TiNbSn2S8 (P2/m, No. 10) was studied in r²SCAN+D3(BJ), where its heat of formation equals -0.9 eV per atom.